First-principles data

crystal  system  functional  remark  result
N2H4 on F-precovered Ir(111) (11.6 F/nm²)  periodic surface cell of 1.03 square nanometres  r2SCAN+rVV10//rev-vdW-DF2  the same calculation in rev-vdW-DF2 missed its lab check on clean surfaces  energy of adsorption (negative = exothermic) -4.68 eV; shift in adsorption energy vs. the clean surface (positive if weaker) -2.69 eV
hydroxylated (101) face of α-cristobalite SiO2 with 4.9 OH nm⁻² present as single silanols  band of the umbrella of SiH3 bonded to O (mixed with the Si-O stretch of O bonded to Hf and Si; antisymmetric Hf-O stretch of O bonded to Hf and Si; the higher in wavenumber of 2 such; one mode per cell) at the reacting site after the step Hf-O-H* + SiH3(NiPr2) → Hf-O-SiH3* + HNiPr2 (earlier: HfCl4 binds at O-H and loses Cl as HCl, then H2O replaces the grafted group's Cl with OH, releasing HCl (three times)), slab model with a cell area of 1.6 nm²  r2SCAN+rVV10  not checked against measurements; the product may have lower forms  per-cell infrared absorption intensity for light polarized normal to the surface 360 km/mol